With r2SCAN+rVV10, we obtain for trigonal VSnS2Se2 in P3m1 ((0001)-plane biaxial strain: +0.8%) a magnetization M of 0.17 μB per atom. With HSE03, we obtain for KNaMg2As2 in P4mm (+3% biaxial strain in the (100) plane, other dimensions held) a calculated band-gap energy of 1.27 eV.